{"compound": "a-Si₃N₄ surface bearing 4.3 NH₂ groups and 4.3 NH groups per nm²", "system": "reaction [C2F3O2]* + Ru(tmm)(CO)3 → [C2F3O2]Ru(tmm)(CO)2* + CO (Ru(tmm)(CO)3 = tricarbonyl(trimethylenemethane)ruthenium) at a full inhibitor layer of CF3COOH (bound by CF3COOH + NH2* → C2O2F3* + NH3; 3.4 per nm²), less one molecule per cell,, 1.16 nm² cell", "method": "HSE06-D3(BJ)//r2SCAN+rVV10", "remark": "not checked against measurements; its edge-sharing tetrahedra may be unusually reactive; one patch of a glass that a learned potential made; the slab has a lower form", "reaction energy (from the separated reactants to the adsorbed products) [eV]": 1.02}
{"compound": "clean amorphous InGaZnO₄", "system": "F atom (bonded to Xe, and to In of the surface) of intact adsorbed XeF2, coverage 0.86 per nm²", "method": "r2SCAN+rVV10", "remark": "one small patch, and a learned potential made the glass; at best metastable, as a reacted form is lower", "bond length F-Xe [Å]": 2.02, "bond length F-In (to the surface) [Å]": 2.38, "height above the adsorbate-free surface's top heavy atom [Å]": 0.8}
{"compound": "Ti(CH₂)(CH₃)(ads) → Ti(CH₃)(ads) + CH₂(ads) on Al₃Ti(110) with Al termination", "method": "optB88-vdW//rev-vdW-DF2", "remark": "this method puts whole depositions too far uphill", "reaction energy (each species adsorbed separately) [eV]": 0.52}
{"compound": "reaction 3 Rh(CH2CHCH2)(CO)2(g) + 4 SiH3N(CH3)2(g) → Rh3Si4(s) + 3 CH3CHCH2(g) + 4 HN(CH3)2(g) + 6 CO(g) + 5/2 H2(g)", "method": "rev-vdW-DF2", "remark": "this method missed its lab check, putting depositions too far uphill", "electronic reaction energy [eV]": -2.58, "reaction free energy with each gas at 1 bar (200 °C) [eV]": -7.65, "reaction free energy with each gas at 1 bar (300 °C) [eV]": -8.72, "reaction free energy with each gas at 1 bar (400 °C) [eV]": -9.76}
{"compound": "amorphous In-Ga-Zn-O (In:Ga:Zn = 4:2:3)", "system": "O atom (bonded to 1 In, 1 Ga and 1 Zn at 1.80 to 2.05 Å), defect-free, quenched sample 5", "method": "HSE06 on r2SCAN geometries", "remark": "such values missed their lab check; a learned potential made the glass", "quadrupole coupling C_Q of ¹⁷O [MHz]": 3.59}
{"compound": "atomic bromine on the aluminum/scandium-terminated Al₃Sc(111) surface precovered with nitrogen at 12.1 atoms/nm²", "system": "1.16 nm² cell", "method": "r2SCAN+rVV10//rev-vdW-DF2", "remark": "the same calculation in rev-vdW-DF2 missed its lab check on clean surfaces; the surface itself rearranges; the layer rearranges into a lower form than its reference; an adsorbed state may be short-lived; the layer has a lower arrangement that the search missed; may include a further rebuilding of the surface", "adsorption energy (negative if bound) [eV]": -4.32, "change in adsorption energy from the clean surface (positive if weaker) [eV]": -0.70}
{"compound": "SiCl₂CH₃(a) → CH₃(a) + SiCl₂(a) on the ruthenium (0001) surface", "method": "rev-vdW-DF2", "C-Si distance in the transition state (breaking bond) [Å]": 2.23, "magnitude of the transition state's imaginary frequency (rigid slab) [cm-1]": 166, "net Bader charge on the adsorbate in the transition state [e]": -0.03, "zero-point correction to the forward barrier [eV]": -0.05}
{"compound": "amorphous MoO₃ with 4.1 OH/nm² (model of the native oxide on Mo)", "system": "reaction C2H5O* → C2H4O + H* at a full inhibitor layer of ethanol (bound by EtOH + OH* → C2H5O* + H2O; 3.4 per nm²), 1.46 nm² cell", "method": "transition-state theory on r2SCAN+rVV10", "remark": "this method missed its lab check on layers' densities and losses; an upper limit; from a constrained structure, not a true saddle; one patch of a glass that a learned potential made; the loss may only thin the layer; with estimated vibrations", "log10 of the net rate per site in s⁻¹, ignoring competing reactions (150 °C)": -0.4, "log10 of the net rate per site in s⁻¹, ignoring competing reactions (250 °C)": 2.2, "log10 of the net rate per site in s⁻¹, ignoring competing reactions (350 °C)": 4.1, "log10 of the net rate per site in s⁻¹, ignoring competing reactions (450 °C)": 5.4}
{"compound": "wurtzite GaN co-doped with Ca (33.3% of cation sites) and Ta (16.7% of cation sites)", "system": "stress-free, one quasi-random Ga24Ca16Ta8N48 cell", "method": "r2SCAN+rVV10", "density [g/cm³]": 5.560, "effective polar phonon frequency (perpendicular to c) [cm-1]": 421, "effective polar phonon frequency (along c) [cm-1]": 389}
{"compound": "transition state of the gas-phase ligand exchange Mo(CH2CHCH2)Cp(CO)2 + AlH3 → MoH(CH2CHCH2)(CO)2 + AlH2Cp", "system": "singlet path, step 1 of 2", "method": "ωB97X-D3(BJ)", "magnitude of the imaginary frequency [cm-1]": 236, "Mo-Al distance (additional bond between the two reactants) [Å]": 3.09, "Mo-Al Mayer bond order (additional bond between the two reactants)": 0.17, "total Hirshfeld charge on the first reactant's atoms [e]": 0.20}
{"compound": "a parallel bilayer of H-MoTe2 midway between AbA BcB and AbA CaC stacking", "system": "under a vertical pressure of 1 GPa, sites lettered from the bottom, anions in capitals", "method": "optB86b-vdW", "remark": "not checked against measurements; sensitive to the choice of valence shells", "energy (enthalpy) relative to AbA BcB stacking [meV per unit cell]": 31.95, "interlayer spacing between the facing atomic planes [Å]": 3.447}
{"compound": "freestanding Hf₀.₅Zr₀.₅O₂ membrane with (101) faces and 5 cation layers, derived from the tetragonal P42/nmc polymorph", "system": "indexed on a 3.6 × 3.6 × 5.2 Å cell, Hf and Zr in alternate planes, with 1 × (3 O replaced by 2 N) on each face per 45 Å² cell", "method": "r2SCAN+rVV10", "remark": "not checked against measurements; it may have no barrier to the lower form; only metastable", "mean bond length of N bound to 4 cations (inside the film) [Å]": 2.20, "mean Bader charge of N bound to 4 cations (inside the film) [e]": -1.71}
{"compound": "OH/CoAl(110), Al/Co-terminated surface", "system": "0.91 nm² cell", "method": "rev-vdW-DF2", "remark": "the surface itself rearranges; at best metastable in rev-vdW-DF2", "work function (15.4 per nm²) [eV]": 3.00, "mean Bader charge per adsorbate (15.4 per nm²) [e]": -0.83}
{"compound": "amorphous InGaO_x (In/Ga = 3/1)", "system": "Ga atom (bonded to 4 O at 1.83 to 1.88 Å) (the lower in coupling of 2 such), defect-free, quenched sample 2", "method": "r2SCAN with semicore states", "remark": "such values missed their lab check; a learned potential made the glass", "quadrupole coupling C_Q of ⁷¹Ga [MHz]": 7.1}
{"compound": "BHCl₂* → BCl₂* + H* on W(110)", "method": "harmonic transition-state theory on r2SCAN+rVV10//rev-vdW-DF2", "remark": "the same calculation in rev-vdW-DF2 missed its lab check on barriers", "log10 of the forward rate constant in s⁻¹ (200 °C)": 9.6, "log10 of the forward rate constant in s⁻¹ (300 °C)": 10.3, "log10 of the forward rate constant in s⁻¹ (400 °C)": 10.9, "log10 of the backward rate constant in s⁻¹ (300 °C, per site at unit coverages)": 9.4, "log10 of the reaction probability per collision from the gas (300 °C)": 0.0}
{"compound": "P segregated to the coincidence interface between Rh(111) and N-terminated wurtzite AlN(000-1)", "system": "substituting on the most compressed Rh site, one solute atom per 0.75 nm², matched at 4:3 surface cells, rotated by 30°, AlN strained by -0.1% and -0.1%", "method": "DFT (r2SCAN)", "remark": "not checked against measurements; an idealized interface, with no sites tried inside the AlN", "segregation energy from a substitutional site in bulk Rh (negative if bound) [eV]": -1.05}